Computed values

At the r2SCAN shifted to the HSE06 gap level, RbH₃ (space group R3m) shows a direct absorption onset at α = 1 μm⁻¹ of 4.52 eV, a calculated onset energy in excess of the band gap E_g of 0.14 eV, a direct absorption onset at α = 10 μm⁻¹ of 4.52 eV, a direct absorption coefficient at 589 nm of 0.00 per μm and an ideal solar conversion efficiency of a 0.5 micron thick PV cell without phonon-assisted absorption of 0.0 %.